First-principles data

With DFT-r2SCAN, we obtain for S replacing Al at the (112)[1-10] STGB in θ-CuAl<sub>2</sub> (most energetically favourable site, 1 impurity atom per 0.83 nm²) a shortest S-Al distance from the solute of 2.24 Å, a shortest S-Cu distance from the solute of 2.46 Å and a Voronoi volume of the S solute of 16.0 Å³.